First-principles data

When the (001) surface of FeSb2 (Pnnm) (6.2 Å film) is calculated with PET-OMat-S (machine-learned potential), the surface energy is 0.91 J/m².
We ran GGA-PBEsol on ordered Hf0.5Ti0.5WO4(010) surface (#65) (10.3 Å thick film) and found that its surface energy is 1.11 J/m².
In the lab, Al2O3 (phase not stated) shows an electron affinity of 1.92 eV. When theta-aluminum oxide(110) surface (5.7 Å thick film) is calculated with GGA-PBEsol, the electron affinity is 3.52 eV.
We ran GGA-PBE on a Ga_Ge center in ordered TiSi0.75Ge0.25 (#69) (on 1 of 4 sublattice sites) and found that its substitution energy is -0.03 eV.